Computed values

r²SCAN+U predicts that trigonal SrCaNiF6 (P-31c) has a saturation magnetization of 0.17 T.

r²SCAN+U predicts that rhombohedral K2MnW3O12 (R-3m) has a saturation magnetization of 0.14 T.

DFT-r2SCAN gives cubic TiCo10B3 (Fm-3m) a saturation magnetization of 0.93 T and a spin polarization P at the Fermi energy of -51 %.

DFT-r2SCAN predicts that cubic Ni7Rh (Fm-3m) has a saturation magnetization of 0.82 T and a spin polarization P at the Fermi energy of -74 %.

DFT-r2SCAN gives Rb3PuF7 (Cm) a saturation magnetization of 0.20 T.

DFT-r2SCAN predicts that monoclinic Cs3EuF7 (Cm) has a saturation magnetization of 0.22 T.

r²SCAN+U gives monoclinic Sr2CrSnO6 (C2/m) a saturation magnetization of 0.19 T.

r²SCAN+U gives rruffite (Ca2Cu(AsO4)2·2H2O) a saturation magnetization of 0.057 T.

DFT-r2SCAN predicts that tetragonal Ti2PdSn (I4/mmm) has a saturation magnetization of 0.37 T and a spin polarization P at the Fermi energy of 53 %.

DFT-r2SCAN predicts that Y2Ni4RuGa3 (P-4m2) has a saturation magnetization of 0.001 T and a spin polarization P at the Fermi energy of -2 %.

DFT-r2SCAN predicts that tetragonal ScPaV2O8 (I-4) has a saturation magnetization of 0.17 T.

DFT-r2SCAN gives NiAu6Zn (P4/mmm) a saturation magnetization of 0.006 T and a spin polarization P at the Fermi energy of -3 %.